DFT results

crystal	symmetry	functional	remark	net magnetic moment [μB/atom]
Al₃₁ReO₄₈ (aluminum rhenium oxide)	R3	r2SCAN	the magnetic order is undecided	0.03
intermetallic V₂MoRu	Fm-3m	r2SCAN+rVV10	-	0.00